DFT results

Task: estimate the r2SCAN result for Ge substituting for As in Pa3As4 (I-43d) (1 in 16).
Answer: lattice constant a 8.565 Å, mean distance from the doped site to its 9 nearest neighbours 3.049 Å and change in volume per atom 0.092 %

Q: What does r2SCAN+rVV10 give for a neutral Co vacancy in La9Co2Sn3 (P-3m1) (28-atom cell, from the pure elements)?
A: The formation energy is 0.11 eV.

Task: estimate the r2SCAN result for Ta₂Pt intermetallic (I4/mcm).
Answer: volume 17.6 Å³ per atom

Q: What does HSE06 give for the (10-11) surface of La₆Al₇ intermetallic (R-3m) (d_slab = 5.0 Å)?
A: The density of states within about 0.2 eV of the Fermi level is 0.604 states/eV per atom.